First-principles data

| Formula | Method | Remark | Vacancy-mediated migration barrier of substitutional Al on Ru sites along [1$\bar{1}$00], as an Al–vacancy pair [eV] | Vacancy-mediated migration barrier of substitutional Al on Ru sites along [22$\bar{4}$$\bar{3}$], as an Al–vacancy pair [eV] | Aluminum interstitial or interstitialcy migration barrier in the [1$\bar{1}$00] direction [eV] | Aluminum interstitial or interstitialcy migration barrier in the [22$\bar{4}$$\bar{3}$] direction [eV] |
|---|---|---|---|---|---|---|
| Al diffusing along the (11$\bar{2}$4)[1$\bar{1}$00] STGB of hcp Ru | RPBE | the same calculation in r2SCAN missed its lab check | 1.54 | 1.55 | 2.11 | 1.78 |